First-principles data

With r2SCAN+rVV10, we obtain for the Mo_4 cluster on α-cristobalite SiO2(101) (4.9 NH2/nm²) (lowest flat-lying form) (remark: may include a change of the surface itself; the surface is metastable, as it has a lower form) a shortest Mo-Mo distance within the cluster of 2.23 Å, a shortest distance to a surface N atom of 2.29 Å, a net Bader charge on the cluster of 0.11 e, a net Hirshfeld spin moment on the cluster of 0.0 μB and an adhesion energy against the free cluster frozen in this shape (positive if bound) of 2.40 eV. Calculations on a 6-atom Mo cluster on fluorinated α-Al2O3(0001), with 15.3 bridging F per nm² (lowest heaped or upright form) with r2SCAN+rVV10 yield a shortest Mo-Mo distance within the cluster of 2.15 Å, a shortest distance to a surface F atom of 2.53 Å, a net Bader charge on the cluster of 0.13 e, a net Hirshfeld spin moment on the cluster of 0.0 μB and an adhesion energy against the free cluster frozen in this shape (positive if bound) of 0.75 eV. Calculations on a cluster of 6 molybdenum atoms on adsorbate-free CoSi2(111) whose surface is a Si-Co-Si trilayer (lowest flat-lying form) with r2SCAN+rVV10 (remark: the flat form isn't level) yield a shortest Mo-Mo distance within the cluster of 2.39 Å, a shortest distance to a surface Si atom of 2.38 Å, a net Bader charge on the cluster of 1.54 e, a net Hirshfeld spin moment on the cluster of 0.0 μB and an adhesion energy against the free cluster frozen in this shape (positive if bound) of 20.87 eV. Calculations on a 5-atom Mo cluster on graphene (lowest flat-lying form) with r2SCAN+rVV10 yield a shortest Mo-Mo distance within the cluster of 2.10 Å, a shortest distance to a surface C atom of 2.24 Å, a net Bader charge on the cluster of 1.69 e, a net Hirshfeld spin moment on the cluster of 0.9 μB and an adhesion energy against the free cluster frozen in this shape (positive if bound) of 2.86 eV. With r2SCAN+rVV10, we obtain for a 3-atom Mo cluster on TiN(111), with a full layer of O in the places of the next N (lowest flat-lying form) (remark: an idealized termination) a shortest Mo-Mo distance within the cluster of 2.23 Å, a shortest distance to a surface O atom of 2.06 Å, a net Bader charge on the cluster of 1.64 e, a net Hirshfeld spin moment on the cluster of 0.0 μB and an adhesion energy against the free cluster frozen in this shape (positive if bound) of 5.28 eV. Calculations on the clean RuO2(110) surface with an adsorbed Mo_2 cluster (lowest flat-lying form) with GGA-PBEsol (remark: the slab's magnetism may be an artefact) yield a shortest Mo-Mo distance within the cluster of 2.46 Å, a shortest distance to a surface O atom of 1.82 Å, a net Bader charge on the cluster of 2.01 e, a net Hirshfeld spin moment on the cluster of 0.0 μB and an adhesion energy against the free cluster frozen in this shape (positive if bound) of 8.31 eV. With GGA-PBEsol, we obtain for a 6-atom Mo cluster on bare θ-TaN(0001), ending in Ta (lowest flat-lying form) a shortest Mo-Mo distance within the cluster of 2.26 Å, a shortest distance to a surface Ta atom of 2.51 Å, a net Bader charge on the cluster of -1.58 e, a net Hirshfeld spin moment on the cluster of 0.0 μB and an adhesion energy against the free cluster frozen in this shape (positive if bound) of 21.52 eV.